Within DFT-PBEsol, the (11-20) rhombohedral perovskite BiAlO3 surface (5.4 Å thick layer) (remark: doubtful: it includes the strain energy of another functional's geometry) is found to have a surface energy of 1.23 J/m2.
the (110) rock-salt TiN surface (4.5 Å thick layer) was studied in PW91 (remark: doubtful: it includes the strain energy of another functional's geometry), where its surface energy equals 2.81 J/m2.
Within PET-OMAD-S (machine-learned potential), the (100) FeB-type TiSi surface (Pnma) (12.8 Å thick layer) is found to have a surface energy of 2.50 J/m2.
the (010) Cd5SeTe4 surface (R3m) (6.8 Å thick layer) was studied in DFT-r2SCAN (remark: doubtful: it includes the strain energy of another functional's geometry), where its surface energy equals 0.29 J/m2.